Q: What does r2SCAN shifted to the HSE06 gap give for Al10Ge2O19 (Cmc21, orthorhombic)?
A: The onset of direct absorption at 1 per μm is 5.47 eV, the calculated onset above band gap is 1.31 eV, the onset of direct absorption at 10 per μm is 7.07 eV, the direct absorption at 589 nm is 0.00 per μm and the efficiency of an ideal solar cell 0.5 μm thick by direct absorption is 0.0 %.

Q: What does r2SCAN+U shifted to the HSE06 gap give for CrSbO4 (chromium antimonate) (I41md, tetragonal)?
A: The onset of direct absorption at 1 per μm is 4.13 eV, the calculated onset above band gap is 1.37 eV, the onset of direct absorption at 10 per μm is 5.28 eV, the direct absorption at 589 nm is 0.00 per μm and the efficiency of an ideal solar cell 0.5 μm thick by direct absorption is 0.3 %.

Task: estimate the r2SCAN shifted to the HSE06 gap result for K4UO11C3 (C2/c, monoclinic).
Answer: onset of direct absorption at 1 per μm 4.26 eV, calculated onset above band gap 0.00 eV, onset of direct absorption at 10 per μm 5.04 eV, direct absorption at 589 nm 0.00 per μm and efficiency of an ideal solar cell 0.5 μm thick by direct absorption 0.0 %

Task: estimate the r2SCAN shifted to the HSE06 gap result for double perovskite TaLuSr2O6.
Answer: onset of direct absorption at 1 per μm 5.60 eV, calculated onset above band gap 0.11 eV, onset of direct absorption at 10 per μm 5.79 eV, direct absorption at 589 nm 0.00 per μm and efficiency of an ideal solar cell 0.5 μm thick by direct absorption 0.0 %